Computed values

We ran r²SCAN+U on Ir1 Mn2 O6 [Pnnm] and found that its magnetization M is 0.56 μB/atom.
We ran r2SCAN on Ga3 Ni12 Rh1 [P4/mmm] and found that its magnetization M is 0.40 μB/atom.